Calculated properties

substitutional P on the Si site with added H near the HfO2/Si(001) interface, 8.5 Å into the Si from interface 1, the upper (001) face of Si against HfO2; r2SCAN (remark: one site in one model; the passivant doesn't stay bonded at the defect; this method missed its lab check); equilibrium Si-H bond length, charge state 0 1.611 Å; harmonic Si-H stretch frequency at charge 0 1389 1/cm; harmonic Si-D stretch wavenumber at charge state 0 999 1/cm; anharmonically corrected Si-D stretch wavenumber for charge state 0 925 1/cm
H-treated OSi2≡Si dangling bond near the interface of the Hf0.5Zr0.5O2/SiO2 bilayer on Si(001), 0.6 Å into the Si from interface 1, the upper (001) face of Si against SiO2; r2SCAN (remark: one site in one model; this method missed its lab check); equilibrium Si-H bond length, charge state 0 1.480 Å; harmonic Si-H stretch frequency at charge 0 2223 1/cm; fundamental Si-H stretch frequency (anharmonic), charge state 0 2152 1/cm; harmonic Si-D stretch wavenumber at charge state 0 1599 1/cm; anharmonically corrected Si-D stretch wavenumber for charge state 0 1563 1/cm